1. Cu2BaS2 [I4/mmm, tetragonal], -2% uniaxial strain along [100]: PBE+D3 ΔE vs. the undeformed cell 2.815 meV per atom, applied uniaxial stress (σ > 0 for tension) -2.379 GPa
2. kochkarite (Bi4PbTe7), -1.5% biaxial strain in the (0001) plane: GFN1-xTB (tight binding) ΔE vs. the undeformed cell 2.101 meV per atom, mean biaxial stress (tension positive) -0.751 GPa
3. MoTaHfSi6 [P2, monoclinic], +3.6% biaxial strain in the (100) plane: SevenNet-0 (machine-learned potential) ΔE vs. the undeformed cell 26.99 meV per atom, mean biaxial stress (tension positive) 7.658 GPa
4. WMo3S8 [Pmm2], +1.8% shear strain between [100] and [010]: PBE+D3(BJ) ΔE vs. the undeformed cell 0.361 meV per atom, shear stress σ_s 0.370 GPa
5. NbTaO5 [Pmn2_1, orthorhombic], -1.5% biaxial strain in the (001) plane: PBEsol ΔE vs. the undeformed cell 6.748 meV per atom, mean biaxial stress (tension positive) -5.184 GPa
6. Zn3MgO4 [Pmm2, orthorhombic], -3% biaxial strain in the (001) plane: PBEsol ΔE vs. the undeformed cell 7.331 meV per atom, mean biaxial stress (tension positive) -3.343 GPa
7. alpha-quartz GeO2, -1% biaxial strain in the (10-10) plane: PET-OMat-S (machine-learned potential) ΔE vs. the undeformed cell 0.731 meV per atom, mean biaxial stress (tension positive) -0.838 GPa
8. SnSSe [P3m1, trigonal], +1.2% uniaxial strain along [1-100]: PBE+D3(BJ) ΔE vs. the undeformed cell 1.029 meV per atom, applied uniaxial stress (σ > 0 for tension) 1.165 GPa
9. Mg2Zn3O5 [C2/m], +4.5% shear strain between [010] and [100]: PBE ΔE vs. the undeformed cell 6.482 meV per atom, shear stress σ_s 4.641 GPa
10. CdBrI, 2D sheet, +1.6% biaxial strain in its plane: PBEsol ΔE vs. the undeformed cell 2.302 meV per atom, mean in-plane stress (σ_xx + σ_yy)/2 (negative in compression) 0.561 N/m
11. macedonite (TiPbO3), -0.8% biaxial strain in the (001) plane: revTPSS ΔE vs. the undeformed cell 1.604 meV per atom, mean biaxial stress (tension positive) -2.277 GPa
12. Co2Au2In3Al3 [Pm], +2.4% biaxial strain in the (001) plane: MACE-MPA-0 (machine-learned potential) ΔE vs. the undeformed cell 10.13 meV per atom, mean biaxial stress (tension positive) 3.687 GPa
13. Cd2Hg2Cl3I5 [Pmm2], +3% biaxial strain in the (001) plane, other dimensions held: PET-OMAD-S+D3(BJ) (machine-learned potential) (remark: doubtful: it relaxed to a cell whose proportions differ from the given one's by over 8%) ΔE vs. the undeformed cell 9.279 meV per atom, mean biaxial stress (tension positive) 1.423 GPa
14. In3P2As [C222, orthorhombic], +1.5% uniaxial strain along [010], other dimensions held: GFN1-xTB (tight binding) ΔE vs. the undeformed cell 1.520 meV per atom, applied uniaxial stress (σ > 0 for tension) 1.196 GPa
15. BAlSb2 [P-4m2, tetragonal], +1.2% uniaxial strain along [110]: PBE ΔE vs. the undeformed cell 0.741 meV per atom, applied uniaxial stress (σ > 0 for tension) 0.880 GPa
16. Sn2Ni3Au2 [C2/m, monoclinic], +1.5% uniaxial strain along [001], other dimensions held: PET-OMat-S (machine-learned potential) ΔE vs. the undeformed cell 2.034 meV per atom, applied uniaxial stress (σ > 0 for tension) 2.434 GPa
17. Ti2NbSi2Ge [P2/m, monoclinic], +1.5% biaxial strain in the (001) plane: PET-MAD-S 1.6 (machine-learned potential) ΔE vs. the undeformed cell 4.636 meV per atom, mean biaxial stress (tension positive) 3.201 GPa
18. hexagonal BN, +1.5% biaxial strain in the (0001) plane: LDA ΔE vs. the undeformed cell 13.19 meV per atom, mean biaxial stress (tension positive) 15.47 GPa
19. HfSSe [P2_1/m, monoclinic], +0.8% uniaxial strain along [001]: LDA ΔE vs. the undeformed cell 0.426 meV per atom, applied uniaxial stress (σ > 0 for tension) 1.018 GPa
20. AlGa3N4 [P-43m, cubic], +2% biaxial strain in the (001) plane, other dimensions held: r²SCAN+D3(BJ) ΔE vs. the undeformed cell 11.71 meV per atom, mean biaxial stress (tension positive) 8.608 GPa
21. RhCo [P-6m2], +2% biaxial strain in the (0001) plane: PET-OMat-S (machine-learned potential) ΔE vs. the undeformed cell 10.45 meV per atom, mean biaxial stress (tension positive) 6.412 GPa
22. B1 LiH, +2% uniaxial strain along [111], other dimensions held: LDA ΔE vs. the undeformed cell 0.827 meV per atom, applied uniaxial stress (σ > 0 for tension) 2.152 GPa
23. AlIn2AsSb2 [Imm2, orthorhombic], -1.5% biaxial strain in the (001) plane: LDA ΔE vs. the undeformed cell 3.257 meV per atom, mean biaxial stress (tension positive) -1.193 GPa
24. AuK5As2 [P6_3/mmc, hexagonal], +1.6% biaxial strain in the (10-10) plane, other dimensions held: CHGNet 0.3.0 (machine-learned potential) ΔE vs. the undeformed cell 1.694 meV per atom, mean biaxial stress (tension positive) 0.446 GPa
25. wurtzite GaN [P6_3mc, hexagonal], +1.5% biaxial strain in the (11-20) plane: SCAN ΔE vs. the undeformed cell 6.544 meV per atom, mean biaxial stress (tension positive) 5.532 GPa
26. MoWSi4 [P2, monoclinic], -2.4% biaxial strain in the (001) plane, other dimensions held: PBEsol ΔE vs. the undeformed cell 30.09 meV per atom, mean biaxial stress (tension positive) -15.86 GPa
27. GeSi2O6 [C222], +1.5% biaxial strain in the (001) plane: rigid-ion Morse (force field) ΔE vs. the undeformed cell 2.698 meV per atom, mean biaxial stress (tension positive) 1.924 GPa
28. CdCa3O4 [Cmmm, orthorhombic], -1.5% uniaxial strain along [100]: PBEsol ΔE vs. the undeformed cell 1.774 meV per atom, applied uniaxial stress (σ > 0 for tension) -2.664 GPa
29. InSr2SbN4 [C2/m, monoclinic], +1.5% biaxial strain in the (001) plane, other dimensions held: PBE ΔE vs. the undeformed cell 5.259 meV per atom, mean biaxial stress (tension positive) 3.775 GPa
30. Sn2GeSiO8 [Pm], +1.5% biaxial strain in the (001) plane: rigid-ion Morse (force field) ΔE vs. the undeformed cell 5.250 meV per atom, mean biaxial stress (tension positive) 5.315 GPa
31. LuYLa2O6 [P3m1, trigonal], -0.75% biaxial strain in the (0001) plane: PBEsol ΔE vs. the undeformed cell 1.483 meV per atom, mean biaxial stress (tension positive) -2.084 GPa
32. Heusler InNi2Mg, +1.5% biaxial strain in the (001) plane, other dimensions held: r²SCAN (remark: doubtful: it includes the strain energy of another functional's geometry) ΔE vs. the undeformed cell 14.76 meV per atom